First-principles data

PBEsol gives the (10-10) surface of MgHfSn2 [R-3m] (8.6 Å film) a specific surface energy of 1.0 J/m2.

HSE06 predicts that the (110) surface of Y3PdZn2 [P4/mmm] (5.0 Å film) has a D(E) averaged from about 0.2 eV below to about 0.2 eV above E_F of 0.934 states/eV per atom.

HSE06 gives a MgCN2(11-20) slab [R-3m, rhombohedral] (6.5 Å film) an electron affinity χ of 1.5 eV.

N12 predicts that a substitutional indium impurity at the copper site in stannite-type Cu2ZnSnSe4 (1 in 10) (remark: doubtful) has an energy of substitution of 0.5 eV.